Formula & Symmetry & Case & Functional & Remark & Specific surface energy [J/m²] \\
\hline
KMg2ScSe2S2 & P-3m1 & (0001) facet & DFT (r2SCAN) & - & 0.59 \\
Bi2Sb & Imma & (051) facet & r2SCAN+rVV10 & - & 0.32 \\
Th4TiGe4MoN14 & P-4 & (100) facet & DFT (r2SCAN) & - & 1.90 \\
thionyl fluoride & P21/c & (10-3) facet & r2SCAN+rVV10 & - & 0.11 \\
BaSr3In6Ga2Ge15 & R3 & (11-23) facet & DFT (r2SCAN) & perhaps lowered by a distortion & 0.69 \\
Ruddlesden-Popper strontium orthotitanate & I4/mmm & (001) facet & DFT (r2SCAN) & - & 0.76 \\
ThPa2Te3 & Cmcm & (010) facet & r2SCAN+rVV10 & - & 0.70 \\
orthorhombic germanium monosulfide & Pnma & (103) facet & r2SCAN+D4 & - & 0.28 \\
ZrNi2Al4Si & I4/mmm & (114) facet, nonmagnetic calculation & r2SCAN+rVV10 & - & 1.69 \\
rhenium triboride & P-6m2 & (20-21) facet & DFT (r2SCAN) & - & 2.99 \\
ThAsS & P4/nmm & (001) facet & r2SCAN+rVV10 & - & 0.77 \\
TiMoGeSi3 & P4mm & (001) facet & DFT (r2SCAN) & - & 1.51 \\
MgGaAlGeAs4 & I-4 & (121) facet & DFT (r2SCAN) & - & 0.79 \\
magnesium nitride & P63/mmc & (11-20) facet & DFT (r2SCAN) & - & 1.47 \\
HfCuSi & Pnma & (013) facet & DFT (r2SCAN) & - & 2.07 \\
ZnIn5O8 & F-43m & (111) facet & r2SCAN+rVV10 & - & 0.87 \\
Ge3SbTe2 & P-3m1 & (01-12) facet & r2SCAN+rVV10 & - & 0.38 \\
SrTiPd2Bi2 & I-42d & (100) facet & DFT (r2SCAN) & - & 0.66 \\
NaGaSnP2 & P63mc & (0001) facet & DFT (r2SCAN) & may be polar & 0.88 \\
KAl3SnP4 & P3m1 & (11-22) surface & r2SCAN+rVV10 & may be polar & 0.97 \\
Ba2PbTiO6 & Amm2 & (100) facet & DFT (r2SCAN) & may be polar & 0.93 \\
Y2CS & C2/m & (11-2) surface & DFT (r2SCAN) & - & 0.83 \\
LaHoTi2O5S2 & I4mm & (101) surface & DFT (r2SCAN) & - & 1.01 \\
Zr2SiN4 & Fd-3m & (100) surface & DFT (r2SCAN) & - & 1.34 \\
Li8Mg3CdSi4Te16 & P-4 & (110) facet & DFT (r2SCAN) & - & 0.40 \\
PtGa2V2Te7 & P3m1 & (0001) facet & r2SCAN+D4 & - & 0.14 \\
KAl2GeAs & Pnma & (001) facet & r2SCAN+rVV10 & - & 0.47 \\
Ta2W2B & Cmcm & (101) surface & DFT (r2SCAN) & - & 3.29 \\
Ir3Ge7 & Im-3m & (111) facet & DFT (r2SCAN) & - & 0.97 \\
K5InSe4 & P21/c & (10-2) surface & r2SCAN+rVV10 & - & 0.34 \\
Dy2MgTa2WN6 & Cmcm & (310) surface & DFT (r2SCAN) & - & 2.22 \\
Ba4CoOs2O12 & R-3m & (0001) surface & DFT (r2SCAN) & - & 0.47 \\